ordered Ca4As2.5P0.5 (I-4, No. 82), Si_As (site 1 of 2), 1/10 substitution; r2SCAN meta-GGA; lattice constant a 8.928 Å; lattice constant c 8.860 Å; mean distance from the doped site to its 8 nearest neighbours 3.209 Å; change in volume per atom 0.628 %